First-principles data

With B2GP-PLYP-D3(BJ)//ωB97X-D3(BJ), we obtain for the gas-phase dissociation Hacnac → CH3C(O)CHC(CH3)NH + CH3 (parent molecule: 4-methylamino-3-penten-2-one) (remark: not checked against measurements) an energy required to break the bond at T = 0 K of 3.40 eV.